Computed values

[RPBE//r2SCAN+rVV10] α-cristobalite SiO2(101) with 4.9 single silanols per nm², reaction O-H* + Cu(acac)2 → O-Cu(acac)* + Hacac (first ligand exchange), 1.63 nm² cell (remark: not checked against measurements): precursor-state adsorption energy before reaction (negative = bound) = 0.15 eV, net reaction energy including product desorption, from separated reactants to separated products = 0.60 eV, energy of the separated products relative to the separated reactants, at the best site found = 0.57 eV, pre-desorption reaction energy, from separated reactants to adsorbed products = 0.69 eV, energy required to desorb the gaseous product = -0.10 eV
[transition-state theory on r2SCAN+rVV10] a-HfO₂ (6.7 OH/nm²), reaction [C6H13S]* + HfCp(NMe2)3 → NMe2* + [C6H13S]Hf(C5H5)(NMe2)2 (HfCp(NMe2)3 = (cyclopentadienyl)tris(dimethylamido)hafnium) at a full inhibitor layer of hexanethiol (bound by HexSH + OH* → C6H13S* + H2O; 4.2 per nm²), less one molecule per cell,, supercell area 1.19 nm², p_gas = 10 Pa (remark: not checked against measurements; from a constrained structure, not a true saddle; one patch of a glass that a learned potential made; with estimated vibrations): lg(r_net / s⁻¹) per site, competing pathways excluded, T = 150 °C = -16.2, lg(r_net / s⁻¹) per site, competing pathways excluded, T = 250 °C = -14.5, lg(r_net / s⁻¹) per site, competing pathways excluded, T = 350 °C = -13.3
[PBEsol on rescaled r2SCAN geometries (VASP)] gallium arsenide [No. 216], carbon at a substitutional arsenic site at the extrinsic stacking fault on the (111) plane, net charge -1 e (remark: not checked against measurements; uncertain by about 0.005 eV from the potential step across the fault): dopant segregation energy at the site closest to the fault plane, taken from the side of the polar fault with the lower dopant energy, negative values meaning segregation is favored = 0.023 eV, minimum segregation energy over sites near the planar fault, for the side of the polar fault on which the defect has the lower energy, negative if bound to the fault = 0.019 eV
[HSE06 on r2SCAN+rVV10 geometries] cadmium-doped tetragonal HfO₂ (space group P42/nmc) with Cd on 3.12% of its cation sites and compensating vacancies on 1.56% of its O sites, fully relaxed Hf₃₁CdO₆₃ supercell, one special quasi-random structure (remark: not checked against measurements): highest occupied level relative to that of the polar Pca2_1 phase, aligned at the anions = -0.05 eV, conduction-band-minimum shift from the polar Pca21 phase's value, anion-aligned = 0.52 eV